DFT results

compound, space group, method, calculated bandgap [eV]
Mn4SeTe3, P4mm, MS2, 0.61
Cu2SeCl2, Pmmm, r²SCAN+D3(BJ), 0.00